Calculated properties

Within ωB97X-D3(BJ), the reactant complex of the gas-phase oxidative addition Ir(C2H4)Cp + HBr → IrH(C2H4)CpBr (spin multiplicity 1) is found to have a length of the Br–H bond that is cleaved in the reaction of 1.43 Å, a Mayer bond order (MBO) of the Br–H bond cleaved during the reaction of 0.93, an Ir–Br distance (bond formed in the reaction) of 2.48 Å, a Mayer bond index of the Ir-Br bond that the reaction creates of 0.50, an Ir–H distance (bond formed in the reaction) of 3.19 Å and a Mayer bond index of the Ir-H bond that the reaction creates of 0.00.